First-principles data

We ran r2SCAN+rVV10 on a (321)-oriented orthorhombic CsRbCd3Te4 surface in #46 and found that its surface energy is 0.31 J/m2.
We ran r2SCAN+rVV10 on a (10-12)-oriented hexagonal TiCuSn surface in #186 and found that its surface energy is 1.54 J/m2.
We ran r2SCAN on a (111)-oriented cubic CmO2 surface in #225 and found that its surface energy is 0.86 J/m2.
When a (113)-oriented tetragonal Sc2PdGa8 surface in #123 is calculated with r2SCAN, the surface energy is 0.88 J/m2.
When the (10-13) surface of AgCl in P63/mmc is calculated with r2SCAN, the surface energy is 0.17 J/m2.
We ran r2SCAN on the (101) surface of InO in Pbca (remark: perhaps lowered by a distortion) and found that its surface energy is 0.88 J/m2.
We ran r2SCAN on a (001)-oriented tetragonal Zn2SnSi2As2Se surface in #115 and found that its surface energy is 0.62 J/m2.
When a (100)-oriented orthorhombic lead bromofluoride surface in #62 is calculated with r2SCAN, the surface energy is 0.25 J/m2.
We ran r2SCAN on a (113)-oriented tetragonal tungsten phosphide surface in #105 and found that its surface energy is 2.06 J/m2.
We ran r2SCAN on a (103)-oriented tetragonal Cs2Zn2As2Cl surface in #139 and found that its surface energy is 0.33 J/m2.
We ran r2SCAN+rVV10 on a (001)-oriented tetragonal TlYSe4 surface in #140 (remark: may be polar) and found that its surface energy is 0.59 J/m2.
We ran r2SCAN+rVV10 on the (101) surface of Mg8GeSb in P4mm and found that its surface energy is 0.77 J/m2.
When the (221) surface of Ba2NiTeO6 in Fm-3m is calculated with r2SCAN+U, the surface energy is 1.10 J/m2.
We ran LDA on a (112)-oriented tetragonal BaCaSn6 surface in #123 and found that its surface energy is 0.53 J/m2.
When the (001) surface of MgBe4Se5 in P21 is calculated with r2SCAN+rVV10, the surface energy is 0.58 J/m2.
We ran r2SCAN on a (230)-oriented monoclinic Be2GeSiN4 surface in #7 (remark: may be polar) and found that its surface energy is 2.43 J/m2.
When a (118)-oriented tetragonal Mg6Cd2SeS7 surface in #115 is calculated with r2SCAN, the surface energy is 0.60 J/m2.
When a (001)-oriented tetragonal NaLiBeF4 surface in #82 is calculated with r2SCAN, the surface energy is 0.29 J/m2.
When a (11-20)-oriented NiAs-type platinum monobismuthide surface is calculated with r2SCAN, the surface energy is 0.68 J/m2.
When the (010) surface of YWN3 in C2/c is calculated with r2SCAN, the surface energy is 1.26 J/m2.
We ran r2SCAN on the (10-12) surface of MgBeMn2Ga4Mo3O16 in P3m1 (remark: may be polar) and found that its surface energy is 1.38 J/m2.
We ran r2SCAN on the (100) surface of Ca3BeO in Pm-3m and found that its surface energy is 0.65 J/m2.
When a (110)-oriented tetragonal Li3In2AlTe6 surface in #122 is calculated with r2SCAN, the surface energy is 0.35 J/m2.
We ran r2SCAN+U on a (102)-oriented orthorhombic iron orthoniobate surface in #18 and found that its surface energy is 1.05 J/m2.